- Sb₂Se₂Te in R3̄m, neutral Se_{Te}, 35-atom supercell: DFT-HSE06 calculated max. energy gap near EF 0.361 eV, calculated energy gap between occupied and unoccupied states 0.361 eV
- Ga₅AlAs₆ in R3, S_{As} (site 3 of 4), 1 in every 12 substituted: DFT-r2SCAN calculated max. energy gap near EF 0.760 eV, calculated energy gap between occupied and unoccupied states 0.000 eV
- GaAl2P3 in P3m1, Si substituting for P (next to 1 Al and 3 Ga), 8.33% Si: DFT-HSE06 calculated max. energy gap near EF 1.559 eV, calculated energy gap between occupied and unoccupied states 0.000 eV
- ZnCr₂O₄ in I4₁/amd: DFT (LDA) calculated max. energy gap near EF 1.016 eV, calculated energy gap between occupied and unoccupied states 1.016 eV
- GaAl₂As₃ in Imm2: HSE06@PBE calculated max. energy gap near EF 2.066 eV, calculated energy gap between occupied and unoccupied states 2.066 eV
- TeI, Se_{I} (2-fold site) in a sheet, 1 in every 16 substituted: PBE+D3(BJ) calculated max. energy gap near EF 0.504 eV, calculated energy gap between occupied and unoccupied states 0.000 eV
- GeSi₂N₄ in Cc, vanadium substituting for Si (site 1 of 2), 1 in every 8 substituted: DFT-HSE06 (remark: doubtful) calculated max. energy gap near EF 2.547 eV
- HfSn₃O₈ in Pmmm, N_{O} (site 3 of 4), 1 in every 16 substituted: HSE06@PBE calculated max. energy gap near EF 2.739 eV, calculated energy gap between occupied and unoccupied states 2.739 eV, net spin magnetic moment per cell 1 μ_B, maximum local spin moment 0.296 μ_B
- ordered Ge₀.₅Si₀.₅O₂ in P2₁/c, neutral Si_{Ge}, 36-atom supercell: HSE06@PBE calculated max. energy gap near EF 4.899 eV, calculated energy gap between occupied and unoccupied states 4.899 eV
- ordered KTa₀.₅Nb₀.₅O₃ in Fm3̄m: BLYP calculated max. energy gap near EF 1.686 eV, calculated energy gap between occupied and unoccupied states 1.686 eV [lab value: KTa0.5Nb0.5O3 (alloy): band gap 3.6 eV]
- 2H-MoTe₂, W_{Mo}, +2% biaxial strain in the (0001) plane, 1/8 doping: HSE06@PBE calculated max. energy gap near EF 1.014 eV, calculated energy gap between occupied and unoccupied states 1.014 eV [lab value: undoped MoTe2 (2H, P63/mmc): band gap 1.0 eV (indirect, bulk)]
- BC₂N in Pmm2, Al_{B}, 1 in every 8 substituted: DFT-PBEsol calculated max. energy gap near EF 1.077 eV, calculated energy gap between occupied and unoccupied states 1.077 eV [lab value: undoped BC2N (phase not stated): band gap 2.0 eV]